Simulation summary

crystal	space group	method	result
CrB-type VB	Cmcm	r2SCAN	rms displacement along one axis at 298 K (V) 0.045 Å; rms displacement along one axis at 298 K (B) 0.057 Å
marcasite-type FeP2	-	r2SCAN	rms displacement along one axis at 298 K (Fe) 0.047 Å; rms displacement along one axis at 298 K (P) 0.056 Å
tetragonal HfO4Sr2	P42/ncm, no. 138	r2SCAN	rms displacement along one axis at 298 K (Sr) 0.087 Å; rms displacement along one axis at 298 K (Hf) 0.060 Å; rms displacement along one axis at 298 K (O) 0.102 Å
orthorhombic NTi3Zn	Cmcm, no. 63	r2SCAN	rms displacement along one axis at 298 K (Ti) 0.064 Å; rms displacement along one axis at 298 K (Zn) 0.076 Å; rms displacement along one axis at 298 K (N) 0.064 Å
orthorhombic O8V3Zn	Iba2, no. 45	r²SCAN+U	rms displacement along one axis at 298 K (Zn) 0.086 Å; rms displacement along one axis at 298 K (V) 0.069 Å; rms displacement along one axis at 298 K (O) 0.098 Å
tetragonal AgBaF4	I4/mcm, no. 140	r2SCAN	rms displacement along one axis at 298 K (Ag) 0.117 Å; rms displacement along one axis at 298 K (Ba) 0.107 Å; rms displacement along one axis at 298 K (F) 0.164 Å
trigonal As4Ca3Cu2Mg2	P-3m1, no. 164	r2SCAN	rms displacement along one axis at 298 K (Ca) 0.096 Å; rms displacement along one axis at 298 K (Mg) 0.094 Å; rms displacement along one axis at 298 K (Cu) 0.101 Å; rms displacement along one axis at 298 K (As) 0.086 Å
monoclinic Cr5KS8	C2/m, no. 12	r2SCAN	rms displacement along one axis at 298 K (K) 0.222 Å; rms displacement along one axis at 298 K (Cr) 0.077 Å; rms displacement along one axis at 298 K (S) 0.080 Å
monoclinic Ca2MgO6Te	P21/c, no. 14	r2SCAN	rms displacement along one axis at 298 K (Ca) 0.080 Å; rms displacement along one axis at 298 K (Mg) 0.070 Å; rms displacement along one axis at 298 K (Te) 0.052 Å; rms displacement along one axis at 298 K (O) 0.080 Å
trigonal Ni4O9Ta2	P-3c1, no. 165	r²SCAN+U	rms displacement along one axis at 298 K (Ni) 0.067 Å; rms displacement along one axis at 298 K (Ta) 0.059 Å; rms displacement along one axis at 298 K (O) 0.073 Å
monoclinic GeO4Sr2	P21/c, no. 14	r2SCAN	rms displacement along one axis at 298 K (Sr) 0.088 Å; rms displacement along one axis at 298 K (Ge) 0.070 Å; rms displacement along one axis at 298 K (O) 0.103 Å
orthorhombic BCaO4Y	Pnma, no. 62	r2SCAN	rms displacement along one axis at 298 K (Ca) 0.080 Å; rms displacement along one axis at 298 K (Y) 0.068 Å; rms displacement along one axis at 298 K (B) 0.075 Å; rms displacement along one axis at 298 K (O) 0.086 Å
fischesserite (Ag3AuSe2)	-	r2SCAN	rms displacement along one axis at 298 K (Ag) 0.156 Å; rms displacement along one axis at 298 K (Au) 0.147 Å; rms displacement along one axis at 298 K (Se) 0.139 Å
Na6WP4	P63mc	r2SCAN	rms displacement along one axis at 298 K (Na) 0.145 Å; rms displacement along one axis at 298 K (W) 0.090 Å; rms displacement along one axis at 298 K (P) 0.115 Å
monoclinic CaF5Ti	C2/c, no. 15	r²SCAN+U	rms displacement along one axis at 298 K (Ca) 0.088 Å; rms displacement along one axis at 298 K (Ti) 0.079 Å; rms displacement along one axis at 298 K (F) 0.145 Å
tetragonal Ga2Mn	P4/mmm, no. 123	r2SCAN	rms displacement along one axis at 298 K (Mn) 0.069 Å; rms displacement along one axis at 298 K (Ga) 0.094 Å
orthorhombic BaLa2O4	Pnma, no. 62	r2SCAN	rms displacement along one axis at 298 K (Ba) 0.095 Å; rms displacement along one axis at 298 K (La) 0.076 Å; rms displacement along one axis at 298 K (O) 0.104 Å
Na2NiInF7	Pnma	r²SCAN+U	rms displacement along one axis at 298 K (Na) 0.139 Å; rms displacement along one axis at 298 K (Ni) 0.079 Å; rms displacement along one axis at 298 K (In) 0.081 Å; rms displacement along one axis at 298 K (F) 0.119 Å
monoclinic MgO5SiTi	Cc, no. 9	r2SCAN	rms displacement along one axis at 298 K (Mg) 0.091 Å; rms displacement along one axis at 298 K (Ti) 0.070 Å; rms displacement along one axis at 298 K (Si) 0.062 Å; rms displacement along one axis at 298 K (O) 0.084 Å
monoclinic Cr2O13P4	P21/c, no. 14	r²SCAN+U	rms displacement along one axis at 298 K (Cr) 0.062 Å; rms displacement along one axis at 298 K (P) 0.064 Å; rms displacement along one axis at 298 K (O) 0.092 Å
orthorhombic Be2S3Zn	Fdd2, no. 43	r2SCAN	rms displacement along one axis at 298 K (Zn) 0.089 Å; rms displacement along one axis at 298 K (Be) 0.089 Å; rms displacement along one axis at 298 K (S) 0.076 Å
monoclinic CaIr2O9Sr3	P21/c, no. 14	r2SCAN	rms displacement along one axis at 298 K (Sr) 0.090 Å; rms displacement along one axis at 298 K (Ca) 0.068 Å; rms displacement along one axis at 298 K (Ir) 0.055 Å; rms displacement along one axis at 298 K (O) 0.091 Å
tetragonal O4PrV	I41/amd, no. 141	r2SCAN	rms displacement along one axis at 298 K (Pr) 0.074 Å; rms displacement along one axis at 298 K (V) 0.073 Å; rms displacement along one axis at 298 K (O) 0.103 Å
rhombohedral CrF6W	R-3, no. 148	r²SCAN+U	rms displacement along one axis at 298 K (Cr) 0.075 Å; rms displacement along one axis at 298 K (W) 0.074 Å; rms displacement along one axis at 298 K (F) 0.110 Å